Computed values

compound	case	method	remark	result
clean α-Al2O3(0001) surface	surface O atom (bonded to H and 3 Al; 0.1 Å below the adsorbate-free surface's top heavy atom) beside reacted HF (split into F (on Al) and H (on O)), surface concentration Γ = 0.73 nm⁻²	r²SCAN ΔSCF on r²SCAN+rVV10 geometries	its lab check passed, but had no case like this; other products may be lower	O 1s XPS peak position on a binding-energy scale zeroed at the adsorbate-free surface's vacuum level and calibrated with one measured line 538.00 eV; O 1s BE shift from the substrate signal 2.66 eV; initial-state component of the O 1s binding energy shift with respect to the substrate line 1.78 eV; O 1s final-state shift vs. the substrate line 0.88 eV
Ru(0001), with a quarter layer of O in hcp hollows (2×2)	surface O atom (bonded to 2 Ru, and to Si of the adsorbate; 0.5 Å above the adsorbate-free surface's top heavy atom) beside reacted SiMe2Cl2 (split into C2H6ClSi (on O and Ru) and Cl (on Ru)), coverage 0.99 per nm²	r²SCAN ΔSCF on r²SCAN+rVV10 geometries	its lab check passed, but had no case like this; other products may be lower	binding energy of the O 1s photoemission line (zero at the Fermi level, calibrated using one measured line) 530.58 eV
amorphous SiO2 with 4.1 OH per nm²	O atom (in a molecule with no bond to the surface; bonded to C; accepting 2 H bonds from O) of intact adsorbed tBuCOOH, coverage 0.69 per nm²	HSE06 ΔSCF on r²SCAN+rVV10 geometries	its lab check passed, but had no case like this; one small patch, and a learned potential made the glass; the surface is metastable, as it has a lower form	O 1s XPS peak position on a binding-energy scale zeroed at the adsorbate-free surface's vacuum level and calibrated with one measured line 538.09 eV; O 1s BE shift from the substrate signal -0.08 eV
(OH + H)/Ge(100)-(2×1) (one pair per dimer, all OH on one side of the row)	surface O atom (bonded to Ge, and to Hf of the adsorbate; level with the adsorbate-free surface's top heavy atom) beside the adsorbed product of the step O-H* + Hf(NMe2)4 → O-Hf(NMe2)3* + HNMe2, surface concentration Γ = 0.78 nm⁻²	PBEsol ΔSCF on r²SCAN+rVV10 geometries	its lab check passed, but had no case like this; the product may have lower forms	O 1s XPS peak position on a binding-energy scale zeroed at the adsorbate-free surface's vacuum level and calibrated with one measured line 534.95 eV
amorphous SiO2 between TaN(001) electrodes with 4.0 more O per nm²	O atom (bonded to 1 Si at 1.65 Å and 1 Ta at 1.92 Å with an angle of 156°; 2.2 Å into the amorphous SiO2 from the electrode's outer plane) in a stack	r²SCAN ΔSCF	atoms' shifts narrowly missed their lab check; one small model of the interface; the oxide's binding energies are probably too high	oxygen 1s photoelectron binding energy Eb below the Fermi level, calibrated to one experimental reference line 531.16 eV
amorphous HfO2 between Pt(111) electrodes	O atom (bonded to 3 Hf at 2.00 to 2.10 Å; 3.4 Å into the amorphous HfO2 from the electrode's outer plane) in a stack	LAK ΔSCF on r²SCAN geometries	atoms' shifts narrowly missed their lab check; one small model of the interface; the stack has a lower, rebuilt form; the oxide's binding energies are probably too high	oxygen 1s photoelectron binding energy Eb below the Fermi level, calibrated to one experimental reference line 529.34 eV
monoclinic HfO2(001) between Ti3AlC(001) electrodes	O atom (bonded to 3 Hf at 1.99 to 2.12 Å; 3.0 Å from the defect's centre; 4.3 Å into the monoclinic HfO2(001) from the electrode's outer plane) at Al on Hf's site (2.8 Å into the monoclinic HfO2(001) from the electrode's outer plane) in a stack	LAK ΔSCF on r²SCAN geometries	atoms' shifts narrowly missed their lab check; one small model of the interface; the stack's own moments are left out; the oxide's binding energies are probably too high	oxygen 1s photoelectron binding energy Eb below the Fermi level, calibrated to one experimental reference line 531.25 eV
OH-terminated m-HfO2(-111) (terminal OH: 2.3 nm⁻², bridging OH: 2.3 nm⁻²)	O atom (bonded to H and C, and to Hf of the surface; donating an H bond to O) of intact adsorbed acetylacetone (enol), surface concentration Γ = 0.76 nm⁻²	r²SCAN ΔSCF on r²SCAN+rVV10 geometries	its lab check passed, but had no case like this; at best metastable, as a reacted form is lower; a bond of the surface opens	O 1s XPS peak position on a binding-energy scale zeroed at the adsorbate-free surface's vacuum level and calibrated with one measured line 537.41 eV; O 1s BE shift from the substrate signal 2.20 eV; initial-state component of the O 1s binding energy shift with respect to the substrate line 1.12 eV; O 1s final-state shift vs. the substrate line 1.08 eV
bare NiAl(110)	O atom (bonded to C, and to Al of the surface; accepting an H bond from O) of intact adsorbed hexafluoroacetylacetone (enol), coverage 1.08 per nm²	PBEsol ΔSCF on r²SCAN+rVV10 geometries	its lab check passed, but had no case like this	binding energy of the O 1s photoemission line (zero at the Fermi level, calibrated using one measured line) 531.32 eV
hydroxylated m-ZrO2(-111) at a bridging OH coverage of 4.5 nm⁻²	surface O atom (bonded to 2 Zr, and to Si of the adsorbate; 0.3 Å below the adsorbate-free surface's top heavy atom) beside the adsorbed product of the step O-H* + SiMe3(NMe2) → O-SiMe3* + HNMe2, surface concentration Γ = 0.75 nm⁻²	r²SCAN ΔSCF on r²SCAN+rVV10 geometries	its lab check passed, but had no case like this; the product may have lower forms	O 1s XPS peak position on a binding-energy scale zeroed at the adsorbate-free surface's vacuum level and calibrated with one measured line 535.38 eV; O 1s BE shift from the substrate signal 0.72 eV; initial-state component of the O 1s binding energy shift with respect to the substrate line 0.13 eV; O 1s final-state shift vs. the substrate line 0.59 eV
pristine am-InGaZnO4 surface	surface O atom (bonded to Ga and 2 In; 2.9 Å below the adsorbate-free surface's top heavy atom) beside reacted (3-dimethylaminopropyl)dimethylindium (split into C6H15InN (on O) and CH3 (on In)), surface concentration Γ = 0.86 nm⁻²	PBEsol ΔSCF on r²SCAN+rVV10 geometries	its lab check passed, but had no case like this; one small patch, and a learned potential made the glass; other products may be lower	O 1s XPS peak position on a binding-energy scale zeroed at the adsorbate-free surface's vacuum level and calibrated with one measured line 535.88 eV; O 1s BE shift from the substrate signal -0.21 eV
pristine Al(111)	O atom (bonded to H, and to 3 Al of the surface) of intact adsorbed OH, surface concentration Γ = 0.91 nm⁻²	RPBE ΔSCF on r²SCAN+rVV10 geometries	its lab check passed, but had no case like this	binding energy of the O 1s photoemission line (zero at the Fermi level, calibrated using one measured line) 533.01 eV
Mo(110) with one threefold-site O atom per two top-layer Mo atoms (2×1 periodicity)	surface O atom (bonded to H and 3 Mo; 0.2 Å above the adsorbate-free surface's top heavy atom) beside reacted hexafluoroacetylacetone (enol) (split into C5HF6O2 (on Mo) and H (on O)), surface concentration Γ = 0.89 nm⁻²	PBEsol ΔSCF on r²SCAN+rVV10 geometries	its lab check passed, but had no case like this; other products may be lower	binding energy of the O 1s photoemission line (zero at the Fermi level, calibrated using one measured line) 532.46 eV
Si(111):H with a single H on every topmost Si atom	O atom (in C2H5O2; bonded to C, and to Si of the surface) of reacted acetic acid (turned into C2H5O2 (with H from the slab, on Si)), surface concentration Γ = 0.87 nm⁻²	r²SCAN ΔSCF on r²SCAN+rVV10 geometries	other products may be lower	O 1s XPS peak position on a binding-energy scale zeroed at the adsorbate-free surface's vacuum level and calibrated with one measured line 536.41 eV
bare β-Ga2O3 (010) surface	O atom (in C5HF6O2; bonded to C; accepting an H bond from O) of reacted hexafluoroacetylacetone (enol) (split into C5HF6O2 (on Ga and O) and H (on O)), surface concentration Γ = 0.73 nm⁻²	r²SCAN ΔSCF on r²SCAN+rVV10 geometries	its lab check passed, but had no case like this; the surface is metastable, as it has a lower form; other products may be lower	O 1s XPS peak position on a binding-energy scale zeroed at the adsorbate-free surface's vacuum level and calibrated with one measured line 537.60 eV; O 1s BE shift from the substrate signal 1.26 eV; initial-state component of the O 1s binding energy shift with respect to the substrate line 0.67 eV; O 1s final-state shift vs. the substrate line 0.59 eV
amorphous Al2O3 film between (110)-oriented molybdenum electrodes	O atom (bonded to 2 Al at 1.70 to 1.80 Å and 1 Mo at 2.37 Å; 2.4 Å into the amorphous Al2O3 from the electrode's outer plane) in a stack	PBEsol ΔSCF on r²SCAN geometries	atoms' shifts narrowly missed their lab check; one small model of the interface; the stack has a lower, rebuilt form; the oxide's binding energies are probably too high	oxygen 1s photoelectron binding energy Eb below the Fermi level, calibrated to one experimental reference line 530.80 eV
pristine Cu(111)	O atom (bonded to C, and to Cu of the surface; accepting an H bond from O) of intact adsorbed hexafluoroacetylacetone (enol), surface concentration Γ = 1.14 nm⁻²	PBEsol ΔSCF on r²SCAN+rVV10 geometries	its lab check passed, but had no case like this	binding energy of the O 1s photoemission line (zero at the Fermi level, calibrated using one measured line) 530.69 eV
bare Ir(111)	O atom (bonded to C, and to Ir of the surface; accepting an H bond from O) of intact adsorbed acetylacetone (enol), coverage 0.98 per nm²	r²SCAN ΔSCF on r²SCAN+rVV10 geometries	its lab check passed, but had no case like this	binding energy of the O 1s photoemission line (zero at the Fermi level, calibrated using one measured line) 530.32 eV
bare CoSi2(111), ending in a Si-Co-Si trilayer	O atom (bonded to C and Si, and to Si of the surface; one of 3 alike) of intact adsorbed Si(OEt)4, coverage 0.91 per nm²	r²SCAN ΔSCF on r²SCAN+rVV10 geometries	its lab check passed, but had no case like this	binding energy of the O 1s photoemission line (zero at the Fermi level, calibrated using one measured line) 532.67 eV
pristine NiSi(010) in the Pnma setting with b as the smallest lattice parameter	O atom (bonded to C, and to Si of the surface) of intact adsorbed EtCOOH, surface concentration Γ = 0.89 nm⁻²	r²SCAN ΔSCF on r²SCAN+rVV10 geometries	its lab check passed, but had no case like this; the thin slab distorts; the surface is metastable, as it has a lower form; at best metastable, as a reacted form is lower; a bond of the surface opens	binding energy of the O 1s photoemission line (zero at the Fermi level, calibrated using one measured line) 531.35 eV
amorphous Ta2O5 with a surface OH density of 4.7 nm⁻²	surface O atom (bonded to 2 Ta, and to Ti of the adsorbate; 2.6 Å below the adsorbate-free surface's top heavy atom) beside the adsorbed product of the step O-H* + Ti(NMe2)4 → O-Ti(NMe2)3* + HNMe2, surface concentration Γ = 0.79 nm⁻²	PBEsol ΔSCF on r²SCAN+rVV10 geometries	its lab check passed, but had no case like this; one small patch, and a learned potential made the glass; the surface is metastable, as it has a lower form; the product may have lower forms	O 1s XPS peak position on a binding-energy scale zeroed at the adsorbate-free surface's vacuum level and calibrated with one measured line 535.40 eV; O 1s BE shift from the substrate signal 0.06 eV
NH2/NH-terminated a-Si3N4 (4.3 NH2 nm⁻², 4.3 NH nm⁻²)	O atom (in C4H8O; bonded to C, and to Si of the surface) of reacted butanal (inserted into a surface Si-N bond), surface concentration Γ = 0.86 nm⁻²	PBEsol ΔSCF on r²SCAN+rVV10 geometries	its lab check passed, but had no case like this; one small patch, and a learned potential made the glass; the surface is metastable, as it has a lower form; other products may be lower	O 1s XPS peak position on a binding-energy scale zeroed at the adsorbate-free surface's vacuum level and calibrated with one measured line 535.40 eV